According to HSE06 + SOC, p-type carriers in C<sub>16</sub>H<sub>8</sub>Cl<sub>2</sub>Cu<sub>2</sub>N<sub>4</sub>O<sub>2</sub> (space group No. 2) (remark: The holes are so heavy that they may hop rather than move in bands, which the calculation assumes) has a Seebeck coefficient at 300 K and a carrier concentration of 1e+18 cm⁻³ of 692 μV/K, a Seebeck coefficient at 300 K and a carrier concentration of 1e+19 cm⁻³ of 493 μV/K, a Seebeck coefficient at 300 K and a carrier concentration of 1e+20 cm⁻³ of 296 μV/K and a Seebeck coefficient at 300 K and a carrier concentration of 1e+21 cm⁻³ of 110 μV/K.